| Formula | Case | Theory | Remark | Ru 3d5/2 binding energy (referenced to the Fermi level, calibrated to one measured line) [eV] | Ru 3d5/2 relative binding energy (substrate line set to zero) [eV] | Initial-state contribution to the Ru 3d5/2 core-level shift relative to the substrate peak [eV] | Final-state term of ΔEB(Ru 3d5/2) relative to the substrate peak [eV] |
|---|---|---|---|---|---|---|---|
| bare (0001)-oriented ruthenium surface | surface Ru atom (bonded to 9 Ru, and to C and Hf of the adsorbate; 0.1 Å above the adsorbate-free surface's top heavy atom; one of 2 alike) beside intact adsorbed HfCp2Me2, at a coverage of 0.99/nm² | r2SCAN ΔSCF on r2SCAN+rVV10 geometries | its lab check passed, but had no case like this; partly dissociated, with a bond stretched by over 18% | 279.70 | -0.30 | -0.37 | 0.07 |